An H atom (neighbours In at 1.85 Å (which has 4 O), Ga at 1.93 Å (4 O); nearest O at 2.53 and 2.58 Å) at an O vacancy holding one H (charge -1; as H on metal; the missing O was bonded to 2 In and 1 Ga; nearest metals Ga at 1.6 Å, In at 2.1 Å, In at 2.7 Å, Ga at 3.5 Å and Ga at 3.6 Å) in amorphous InGaZnO4 cooled from the melt at 270 K/ps was studied in LAK on r²SCAN geometries (remark: such values missed their lab check, which had only other elements; a learned potential made the glass; it may ionize in a larger cell; metals trap two of the electrons, and in HSE06 such forms are almost never as stable as charge +1), where its NQCC C_Q for ²H equals 0.052 MHz and its quadrupole asymmetry parameter η equals 0.27.